PBEsol+DMFT gives Pt$_{2}$NbTaLa in I$\bar{4}$m2 a maximum PM-phase persistent d-shell moment of 0.249 Bohr magnetons, a highest instantaneous on-site magnetic moment of the d electrons of 1.778 Bohr magnetons and an effective mass enhancement of 1.058.
PBEsol+DMFT predicts that RuIr in P4/nmm has a maximum PM-phase persistent d-shell moment of 0.121 Bohr magnetons, a highest instantaneous on-site magnetic moment of the d electrons of 1.588 Bohr magnetons and an effective mass enhancement of 1.112.